First-principles data

According to r2SCAN+rVV10 with HSE06 band edges, orthorhombic CaNb2O4(010) on an orthorhombic FeAs2(010) substrate has a band offset VBM(CaNb2O4) − VBM(FeAs2) of 0.79 eV and a band offset CBM(CaNb2O4) − CBM(FeAs2) of 1.56 eV.

According to r2SCAN+rVV10 with HSE06 band edges, tetragonal Sr2TiO4(001) on a cubic BaO(100) substrate has a band offset VBM(Sr2TiO4) − VBM(BaO) of -0.77 eV and a band offset CBM(Sr2TiO4) − CBM(BaO) of -0.46 eV.

At the r2SCAN+rVV10 level, tetragonal CuGaTe2(110) on a cubic CdS(110) substrate shows a band offset VBM(CuGaTe2) − VBM(CdS) of 1.71 eV.

At the r2SCAN+rVV10 with HSE06 band edges level, Pnma Sb2Se3(100) on I4mm BaSrTi2O6(110) [perovskite (100)] shows a band offset VBM(Sb2Se3) − VBM(BaSrTi2O6) of 1.53 eV and a band offset CBM(Sb2Se3) − CBM(BaSrTi2O6) of -0.43 eV.